Simulation summary

compound, symmetry, method, result
monoclinic HfTi2C2, C2/c, r2SCAN, bulk modulus 182 GPa
triclinic Ba7ZrTa16O48, P1, PBEsol, shear modulus 31 GPa; Young's modulus 82 GPa
monoclinic Fe3CoAl, Cm, r2SCAN, volume 11.9 Å³ per atom
orthorhombic Ti2GaGe3(102) surface, Amm2, r2SCAN, surface energy 1.41 J/m²